Sr2AlSi [Amm2]; r2SCAN; mean Bader charge (Sr): 1.30 e; mean Bader charge (Al): -0.28 e; mean Bader charge (Si): -2.33 e
monoclinic MnNi₅ [Cm, #8]; r2SCAN; mean Bader charge (Mn): 0.61 e; mean Bader charge (Ni): -0.12 e
tetragonal CaGa₅ [I4/mmm, #139]; r2SCAN; mean Bader charge (Ca): 1.40 e; mean Bader charge (Ga): -0.28 e
Ba2IrPtSn4 [Amm2]; r2SCAN; mean Bader charge (Ba): 1.25 e; mean Bader charge (Ir): -1.41 e; mean Bader charge (Pt): -1.38 e; mean Bader charge (Sn): 0.07 e
ZrIn [I41/amd]; r2SCAN; mean Bader charge (Zr): 0.98 e; mean Bader charge (In): -0.98 e
orthorhombic Br₄PdRbTl [Pmmm, #47]; r²SCAN+rVV10; mean Bader charge (Rb): 0.84 e; mean Bader charge (Tl): 0.70 e; mean Bader charge (Pd): 0.45 e; mean Bader charge (Br): -0.50 e
monoclinic Ca₂Rh₂Tl₃ [C2/m, #12]; r2SCAN; mean Bader charge (Ca): 1.37 e; mean Bader charge (Rh): -0.95 e; mean Bader charge (Tl): -0.28 e
rhombohedral O₁₂PtSc₆ [R3̄, #148]; r2SCAN; mean Bader charge (Pt): 2.01 e; mean Bader charge (Sc): 2.11 e; mean Bader charge (O): -1.22 e
tetragonal Cu₂Pt₅Ta [I4/mmm, #139]; r2SCAN; mean Bader charge (Ta): 1.88 e; mean Bader charge (Pt): -0.51 e; mean Bader charge (Cu): 0.34 e
triclinic C₄H₁₂N₂O₁₃Sr₂ [P1̄, #2]; r²SCAN+rVV10; mean Bader charge (Sr): 1.70 e; mean Bader charge (C): 0.82 e; mean Bader charge (O): -0.96 e; mean Bader charge (N): 0.89 e; mean Bader charge (H): 0.34 e
trigonal CaGeO₆Pt [P3̄1c, #163]; r2SCAN; mean Bader charge (Ca): 1.67 e; mean Bader charge (Pt): 1.94 e; mean Bader charge (Ge): 2.52 e; mean Bader charge (O): -1.02 e
orthorhombic HfRuSi₂ [Immm, #71]; r2SCAN; mean Bader charge (Hf): 1.59 e; mean Bader charge (Ru): -1.02 e; mean Bader charge (Si): -0.29 e
monoclinic Eu₂GeSe₄ [P2₁/m, #11]; r²SCAN+rVV10; mean Bader charge (Eu): 1.49 e; mean Bader charge (Ge): 0.98 e; mean Bader charge (Se): -0.99 e
tetragonal PdRh₂Y₃ [P4/mmm, #123]; r2SCAN; mean Bader charge (Y): 1.62 e; mean Bader charge (Rh): -1.68 e; mean Bader charge (Pd): -1.51 e
triclinic AgCuF₈Sr₂ [P1̄, #2]; r²SCAN+U; mean Bader charge (Ag): 1.25 e; mean Bader charge (Sr): 1.74 e; mean Bader charge (Cu): 1.40 e; mean Bader charge (F): -0.76 e
trigonal La₃N₂O [P3̄m1, #164]; r2SCAN; mean Bader charge (La): 1.72 e; mean Bader charge (O): -1.46 e; mean Bader charge (N): -1.84 e
cubic HfMn₂Ti [Fm3̄m, #225]; r2SCAN; mean Bader charge (Hf): 0.94 e; mean Bader charge (Ti): 1.02 e; mean Bader charge (Mn): -0.98 e
hexagonal Ag₆CaLa₂ [P6/mmm, #191]; r2SCAN; mean Bader charge (Ca): 1.41 e; mean Bader charge (La): 1.47 e; mean Bader charge (Ag): -0.72 e
orthorhombic Hf₃Ir₂Ru [Cmmm, #65]; r2SCAN; mean Bader charge (Hf): 1.70 e; mean Bader charge (Ru): -1.38 e; mean Bader charge (Ir): -1.86 e
Cu13SnVAs2S16 [Cc]; r2SCAN; mean Bader charge (Cu): 0.56 e; mean Bader charge (Sn): 1.55 e; mean Bader charge (V): 1.45 e; mean Bader charge (As): 0.99 e; mean Bader charge (S): -0.76 e
orthorhombic CuNiZn₂ [Pmmn, #59]; r2SCAN; mean Bader charge (Ni): -0.27 e; mean Bader charge (Cu): -0.12 e; mean Bader charge (Zn): 0.19 e
monoclinic Br₈CeNa₂Pb [P2/m, #10]; r²SCAN+rVV10; mean Bader charge (Na): 0.88 e; mean Bader charge (Pb): 1.23 e; mean Bader charge (Ce): 2.06 e; mean Bader charge (Br): -0.63 e
hexagonal Ru₃W [P6₃/mmc, #194]; r2SCAN; mean Bader charge (W): 0.89 e; mean Bader charge (Ru): -0.30 e
Mg2Ga2Al [P4/mbm]; r2SCAN; mean Bader charge (Mg): 1.55 e; mean Bader charge (Ga): -1.86 e; mean Bader charge (Al): 0.62 e